DFT results

r²SCAN+U gives rhombohedral CoLa2GeO6 (#148) a closest Ge–O contact distance of 1.90 Å, a closest Co–O contact distance of 2.08 Å and a closest La–O contact distance of 2.41 Å.
r2SCAN predicts that Sc2Rh5In (Pbam) has a closest Sc–Rh contact distance of 2.67 Å, a closest Rh–In contact distance of 2.70 Å and a first-neighbor distance r(Rh–Rh) of 2.70 Å.
r2SCAN gives orthorhombic ZnPtSr (#62) a closest Pt–Zn contact distance of 2.65 Å and a closest Sr–Pt contact distance of 3.12 Å.
r²SCAN+rVV10 gives trigonal PaLiNaBr6 (#163) a closest Li–Br contact distance of 2.74 Å, a closest Pa–Br contact distance of 2.80 Å and a closest Na–Br contact distance of 2.95 Å.
r2SCAN gives tetragonal In2Ti (#123) a first-neighbor distance r(In–In) of 2.87 Å and a closest Ti–In contact distance of 3.02 Å.
r2SCAN predicts that W2Cr (Cmcm) has a closest W–Cr contact distance of 2.59 Å.
r²SCAN+rVV10 predicts that AgTcCl5 (P-1) has a closest Tc–Cl contact distance of 2.33 Å and a closest Ag–Cl contact distance of 2.59 Å.
r²SCAN+rVV10 gives monoclinic Cu8K4Te11 (#12) a closest Cu–Te contact distance of 2.55 Å and a closest K–Te contact distance of 3.33 Å.
r²SCAN+U predicts that cubic K2Mn2S3O12 has a closest S–O contact distance of 1.47 Å, a closest Mn–O contact distance of 2.14 Å and a closest K–O contact distance of 2.87 Å.
r²SCAN+rVV10 predicts that monoclinic C2H8Cl6CuNZr (#14) has a closest N–H contact distance of 1.03 Å, a closest H–C contact distance of 1.09 Å, a closest Cu–Cl contact distance of 2.24 Å, a closest H–Cl contact distance of 2.40 Å and a closest Zr–Cl contact distance of 2.40 Å.
r²SCAN+rVV10 predicts that Sr2GaBi4 (I4/mmm) has a first-neighbor distance r(Bi–Bi) of 3.36 Å and a closest Sr–Ga contact distance of 3.36 Å.
r2SCAN gives tetragonal RhRuSr2Ge2 (#115) a closest Rh–Ge contact distance of 2.49 Å, a closest Ru–Ge contact distance of 2.49 Å and a closest Sr–Ru contact distance of 3.19 Å.
r2SCAN predicts that GdCuIn (P-62m) has a closest Cu–In contact distance of 2.77 Å and a closest Gd–Cu contact distance of 3.00 Å.
r2SCAN gives tetragonal IrNiSc2 (#123) a closest Sc–Ir contact distance of 2.76 Å and a closest Sc–Ni contact distance of 2.76 Å.
r2SCAN gives Y2MnAuC (P4/mmm) a closest Mn–C contact distance of 1.96 Å, a closest Y–C contact distance of 2.47 Å and a closest Y–Au contact distance of 3.15 Å.
r2SCAN predicts that monoclinic IrAg2O4 (#12) has a closest Ir–O contact distance of 1.86 Å and a closest Ag–O contact distance of 2.12 Å.
r²SCAN+U predicts that rhombohedral Co2MnFe3P6O24 (#146) has a closest P–O contact distance of 1.50 Å, a closest Mn–O contact distance of 1.85 Å, a closest Fe–O contact distance of 1.90 Å and a closest Co–O contact distance of 2.04 Å.
r2SCAN predicts that tetragonal InAu5La (#129) has a closest Au–In contact distance of 2.75 Å, a first-neighbor distance r(Au–Au) of 2.81 Å and a closest La–Au contact distance of 3.13 Å.
r2SCAN gives tetragonal InAu2Sc (#123) a closest Sc–Au contact distance of 2.87 Å and a closest Au–In contact distance of 3.03 Å.
r²SCAN+rVV10 predicts that tetragonal ordered Rb0.5K1.5S (#115) has a closest K–S contact distance of 3.20 Å and a closest Rb–S contact distance of 3.26 Å.
r²SCAN+rVV10 predicts that monoclinic Li2Fr2P2S6 (#12) has a closest P–S contact distance of 2.03 Å, a closest Li–S contact distance of 2.44 Å and a closest Fr–S contact distance of 3.60 Å.
r²SCAN+U predicts that BaCuZn2F8 (P-1) has a closest Cu–F contact distance of 1.90 Å, a closest Zn–F contact distance of 1.91 Å and a closest Ba–F contact distance of 2.61 Å.
r²SCAN+rVV10 gives NaLiBa2Cl6 (P21/c) a closest Li–Cl contact distance of 2.44 Å, a closest Na–Cl contact distance of 2.65 Å and a closest Ba–Cl contact distance of 3.07 Å.
r²SCAN+rVV10 predicts that monoclinic TaOBr2Cl (#12) has a closest Ta–O contact distance of 1.91 Å, a closest Ta–Cl contact distance of 2.28 Å and a closest Ta–Br contact distance of 2.43 Å.